Simulation summary

When As2CoO6(10-11) surface in P-31m is calculated with r2SCAN meta-GGA, the surface energy is 1.0 J/m2.
When NTaZr(110) surface in P4/nmm is calculated with GGA-PBEsol, the surface energy is 2.1 J/m2.
We ran r2SCAN meta-GGA on CoNbO7Sr3(001) surface in Aea2 (remark: may be polar) and found that its surface energy is 0.8 J/m2.
We ran r2SCAN meta-GGA on the (010) surface of Cu2HgGeSeS3 in Cm and found that its surface energy is 0.5 J/m2.
When As3Mn4(312) surface in C2/m is calculated with r2SCAN meta-GGA, the surface energy is 0.8 J/m2.
When the (120) surface of GeI3 in Pnma is calculated with r²SCAN+rVV10, the surface energy is 0.1 J/m2.
When kesterite BeCu2Se4Sn(110) surface is calculated with r2SCAN meta-GGA (remark: may be polar), the surface energy is 0.5 J/m2.
We ran r2SCAN meta-GGA on O7Sc5(20-3) surface in C2/m and found that its surface energy is 1.3 J/m2.
We ran r2SCAN meta-GGA on CaS4Sr3(201) surface in Cmmm and found that its surface energy is 0.5 J/m2.
We ran r2SCAN meta-GGA on Co4Fe7Ga(1-20) surface in P-1 and found that its surface energy is 2.4 J/m2.
When MgO3Si(001) surface in P-1 is calculated with r2SCAN meta-GGA, the surface energy is 0.6 J/m2.
We ran r2SCAN meta-GGA on Ge5Ir3Sm2(121) surface in Ibam and found that its surface energy is 1.4 J/m2.